Computed values

r²SCAN gives CaAg2Zn2 [I4/mmm] (remark: metallic, and in good metals electrons carry most of the heat) an electronic part of the thermal conductivity at room temperature derived from the electrical resistivity via the W–F law of 74 W/m-K, a ratio of bulk to shear moduli (K/G) of 3.86, a longitudinal acoustic velocity of 3.68 km/s, a vt of 1.61 km/s, a Debye-averaged speed of sound of 1.82 km/s, a ΘD of 200 K and a κph,min of 0.52 W/m-K.

r²SCAN predicts that Cu3SiSe4 [I-42m] (remark: metallic, and in good metals electrons carry most of the heat) has an electronic part of the thermal conductivity at room temperature derived from the electrical resistivity via the W–F law of 17 W/m-K, a ratio of bulk to shear moduli (K/G) of 2.80, a longitudinal acoustic velocity of 4.52 km/s, a vt of 2.22 km/s, a Debye-averaged speed of sound of 2.50 km/s, a ΘD of 272 K and a κph,min of 0.67 W/m-K.

r²SCAN predicts that Nb4InGaC2 [P-6m2] (remark: metallic, and in good metals electrons carry most of the heat) has an electronic part of the thermal conductivity at room temperature derived from the electrical resistivity via the W–F law of 26 W/m-K, a ratio of bulk to shear moduli (K/G) of 1.65, a longitudinal acoustic velocity of 6.35 km/s, a vt of 3.68 km/s, a Debye-averaged speed of sound of 4.08 km/s, a ΘD of 491 K and a κph,min of 1.2 W/m-K.

r²SCAN gives TiNbGa2 [P4/mmm] (remark: metallic, and in good metals electrons carry most of the heat) an electronic part of the thermal conductivity at room temperature derived from the electrical resistivity via the W–F law of 42 W/m-K, a ratio of bulk to shear moduli (K/G) of 2.15, a longitudinal acoustic velocity of 5.64 km/s, a vt of 3.02 km/s, a Debye-averaged speed of sound of 3.38 km/s, a ΘD of 400 K and a κph,min of 1.0 W/m-K.